Calculated properties

cubic perovskite BaTiO3 (-1.2% biaxial strain parallel to (001)) was studied in SCAN (remark: doubtful), where its hole mass (harmonic mean over directions) equals 1.206 m_e.